* Ti3GeO8 (space group P2/m, monoclinic), temperature: 300, grain: 20, mass of: Ge, mass: 47.9: Boltzmann equation in the hybrid HSE06, with Ge's mass set to 47.9 relative coherence contribution to the lattice thermal conductivity at 300 K (BTE, HSE06, mass of one element modified) 19.88 %, HSE06-BTE ratio of four-phonon to total scattering for heat-conducting modes at T = 300 K, with the mass of one atomic species altered 19.9 %, median mean free path for heat conduction at 300 K from the phonon Boltzmann equation with HSE06 and a modified mass for one element 5.7 nm, κ_lat(300 K) along the a axis from the BTE with HSE06 force constants and mass substitution on one element 3.78 W/(m·K), b-axis lattice thermal conductivity κ_lat at 300 K with mass substitution on one element (HSE06, phonon BTE) 8.16 W/(m·K), κ_lat,c (300 K, BTE, HSE06, mass substitution on one element) 4.46 W/(m·K)
* ordered Ga0.5Al0.5As0.5P0.5 (space group I212121, orthorhombic), temperature: 300, mass of: As, mass: 31.0: Boltzmann equation in the hybrid HSE06, with As's mass set to 31 relative coherence contribution to the lattice thermal conductivity at 300 K (BTE, HSE06, mass of one element modified) 0.27 %, HSE06-BTE ratio of four-phonon to total scattering for heat-conducting modes at T = 300 K, with the mass of one atomic species altered 6.0 %, median mean free path for heat conduction at 300 K from the phonon Boltzmann equation with HSE06 and a modified mass for one element 454.7 nm, κ_lat(300 K) along the a axis from the BTE with HSE06 force constants and mass substitution on one element 45.94 W/(m·K), b-axis lattice thermal conductivity κ_lat at 300 K with mass substitution on one element (HSE06, phonon BTE) 45.70 W/(m·K), κ_lat,c (300 K, BTE, HSE06, mass substitution on one element) 38.07 W/(m·K)
* BaMg2Sb2 (space group P-3m1), temperature: 300, mass of: Mg, mass: 65.4: Boltzmann equation in the hybrid HSE06, with Mg's mass set to 65.4 relative coherence contribution to the lattice thermal conductivity at 300 K (BTE, HSE06, mass of one element modified) 1.55 %, HSE06-BTE ratio of four-phonon to total scattering for heat-conducting modes at T = 300 K, with the mass of one atomic species altered 7.1 %, median mean free path for heat conduction at 300 K from the phonon Boltzmann equation with HSE06 and a modified mass for one element 26.3 nm, κ_lat(300 K) along the a axis from the BTE with HSE06 force constants and mass substitution on one element 4.22 W/(m·K), b-axis lattice thermal conductivity κ_lat at 300 K with mass substitution on one element (HSE06, phonon BTE) 4.22 W/(m·K), κ_lat,c (300 K, BTE, HSE06, mass substitution on one element) 3.70 W/(m·K)
* Na2BaGeO4 (space group I-42m), temperature: 300, mass of: Na, mass: 6.9: Boltzmann equation in the hybrid HSE06, with Na's mass set to 6.9 relative coherence contribution to the lattice thermal conductivity at 300 K (BTE, HSE06, mass of one element modified) 12.42 %, HSE06-BTE ratio of four-phonon to total scattering for heat-conducting modes at T = 300 K, with the mass of one atomic species altered 14.4 %, median mean free path for heat conduction at 300 K from the phonon Boltzmann equation with HSE06 and a modified mass for one element 4.0 nm, κ_lat(300 K) along the a axis from the BTE with HSE06 force constants and mass substitution on one element 2.57 W/(m·K), b-axis lattice thermal conductivity κ_lat at 300 K with mass substitution on one element (HSE06, phonon BTE) 2.57 W/(m·K), κ_lat,c (300 K, BTE, HSE06, mass substitution on one element) 2.17 W/(m·K)
* SnZn2PbN4 (space group Pmn21, orthorhombic), temperature: 300, mass of: Sn, mass: 28.1: Boltzmann equation in the hybrid HSE06, with Sn's mass set to 28.1 relative coherence contribution to the lattice thermal conductivity at 300 K (BTE, HSE06, mass of one element modified) 0.37 %, HSE06-BTE ratio of four-phonon to total scattering for heat-conducting modes at T = 300 K, with the mass of one atomic species altered 4.9 %, median mean free path for heat conduction at 300 K from the phonon Boltzmann equation with HSE06 and a modified mass for one element 499.3 nm, κ_lat(300 K) along the a axis from the BTE with HSE06 force constants and mass substitution on one element 35.13 W/(m·K), b-axis lattice thermal conductivity κ_lat at 300 K with mass substitution on one element (HSE06, phonon BTE) 31.10 W/(m·K), κ_lat,c (300 K, BTE, HSE06, mass substitution on one element) 32.63 W/(m·K)
* La2Be2O5 (space group C2/c), temperature: 300, mass of: La, mass: 40.1: Boltzmann equation in the hybrid HSE06, with La's mass set to 40.1 relative coherence contribution to the lattice thermal conductivity at 300 K (BTE, HSE06, mass of one element modified) 28.20 %, HSE06-BTE ratio of four-phonon to total scattering for heat-conducting modes at T = 300 K, with the mass of one atomic species altered 19.4 %, median mean free path for heat conduction at 300 K from the phonon Boltzmann equation with HSE06 and a modified mass for one element 2.5 nm, κ_lat(300 K) along the a axis from the BTE with HSE06 force constants and mass substitution on one element 3.27 W/(m·K), b-axis lattice thermal conductivity κ_lat at 300 K with mass substitution on one element (HSE06, phonon BTE) 2.93 W/(m·K), κ_lat,c (300 K, BTE, HSE06, mass substitution on one element) 3.10 W/(m·K)
* TaMg2N3 (space group Cmc21, orthorhombic), temperature: 300, mass of: Mg, mass: 65.4: Boltzmann equation in the hybrid HSE06, with Mg's mass set to 65.4 relative coherence contribution to the lattice thermal conductivity at 300 K (BTE, HSE06, mass of one element modified) 0.65 %, HSE06-BTE ratio of four-phonon to total scattering for heat-conducting modes at T = 300 K, with the mass of one atomic species altered 3.3 %, median mean free path for heat conduction at 300 K from the phonon Boltzmann equation with HSE06 and a modified mass for one element 125.4 nm, κ_lat(300 K) along the a axis from the BTE with HSE06 force constants and mass substitution on one element 29.66 W/(m·K), b-axis lattice thermal conductivity κ_lat at 300 K with mass substitution on one element (HSE06, phonon BTE) 30.49 W/(m·K), κ_lat,c (300 K, BTE, HSE06, mass substitution on one element) 35.89 W/(m·K)
* NbLi6CsO6 (space group R-3m, rhombohedral), temperature: 300, mass of: Cs, mass: 85.5: Boltzmann equation in the hybrid HSE06, with Cs's mass set to 85.5 relative coherence contribution to the lattice thermal conductivity at 300 K (BTE, HSE06, mass of one element modified) 9.35 %, HSE06-BTE ratio of four-phonon to total scattering for heat-conducting modes at T = 300 K, with the mass of one atomic species altered 5.8 %, median mean free path for heat conduction at 300 K from the phonon Boltzmann equation with HSE06 and a modified mass for one element 33.5 nm, κ_lat(300 K) along the a axis from the BTE with HSE06 force constants and mass substitution on one element 5.62 W/(m·K), b-axis lattice thermal conductivity κ_lat at 300 K with mass substitution on one element (HSE06, phonon BTE) 5.62 W/(m·K), κ_lat,c (300 K, BTE, HSE06, mass substitution on one element) 5.99 W/(m·K)
* ordered CuIn0.5Al0.5Se2 (space group I-4, tetragonal), temperature: 300, mass of: Al, mass: 114.8: Boltzmann equation in the hybrid HSE06, with Al's mass set to 114.8 relative coherence contribution to the lattice thermal conductivity at 300 K (BTE, HSE06, mass of one element modified) 2.26 %, HSE06-BTE ratio of four-phonon to total scattering for heat-conducting modes at T = 300 K, with the mass of one atomic species altered 15.9 %, median mean free path for heat conduction at 300 K from the phonon Boltzmann equation with HSE06 and a modified mass for one element 223.4 nm, κ_lat(300 K) along the a axis from the BTE with HSE06 force constants and mass substitution on one element 5.51 W/(m·K), b-axis lattice thermal conductivity κ_lat at 300 K with mass substitution on one element (HSE06, phonon BTE) 5.51 W/(m·K), κ_lat,c (300 K, BTE, HSE06, mass substitution on one element) 6.32 W/(m·K)
* LaSF (space group P4/nmm, tetragonal), temperature: 300, grain: 20, mass of: S, mass: 127.6: Boltzmann equation in the hybrid HSE06, with S's mass set to 127.6 relative coherence contribution to the lattice thermal conductivity at 300 K (BTE, HSE06, mass of one element modified) 3.37 %, HSE06-BTE ratio of four-phonon to total scattering for heat-conducting modes at T = 300 K, with the mass of one atomic species altered 8.2 %, median mean free path for heat conduction at 300 K from the phonon Boltzmann equation with HSE06 and a modified mass for one element 12.4 nm, κ_lat(300 K) along the a axis from the BTE with HSE06 force constants and mass substitution on one element 4.57 W/(m·K), b-axis lattice thermal conductivity κ_lat at 300 K with mass substitution on one element (HSE06, phonon BTE) 4.57 W/(m·K), κ_lat,c (300 K, BTE, HSE06, mass substitution on one element) 3.62 W/(m·K)
* LaTeCl (space group P4/nmm), temperature: 300, grain: 20, mass of: Te, mass: 32.0: Boltzmann equation in the hybrid HSE06, with Te's mass set to 32 relative coherence contribution to the lattice thermal conductivity at 300 K (BTE, HSE06, mass of one element modified) 4.47 %, HSE06-BTE ratio of four-phonon to total scattering for heat-conducting modes at T = 300 K, with the mass of one atomic species altered 6.6 %, median mean free path for heat conduction at 300 K from the phonon Boltzmann equation with HSE06 and a modified mass for one element 13.4 nm, κ_lat(300 K) along the a axis from the BTE with HSE06 force constants and mass substitution on one element 3.45 W/(m·K), b-axis lattice thermal conductivity κ_lat at 300 K with mass substitution on one element (HSE06, phonon BTE) 3.45 W/(m·K), κ_lat,c (300 K, BTE, HSE06, mass substitution on one element) 2.70 W/(m·K)
* ordered In0.5Al0.5Sb (space group P-4m2, tetragonal), temperature: 300, mass of: In, mass: 69.7: Boltzmann equation in the hybrid HSE06, with In's mass set to 69.7 relative coherence contribution to the lattice thermal conductivity at 300 K (BTE, HSE06, mass of one element modified) 0.09 %, HSE06-BTE ratio of four-phonon to total scattering for heat-conducting modes at T = 300 K, with the mass of one atomic species altered 21.0 %, median mean free path for heat conduction at 300 K from the phonon Boltzmann equation with HSE06 and a modified mass for one element 650.9 nm, κ_lat(300 K) along the a axis from the BTE with HSE06 force constants and mass substitution on one element 29.43 W/(m·K), b-axis lattice thermal conductivity κ_lat at 300 K with mass substitution on one element (HSE06, phonon BTE) 29.43 W/(m·K), κ_lat,c (300 K, BTE, HSE06, mass substitution on one element) 24.48 W/(m·K)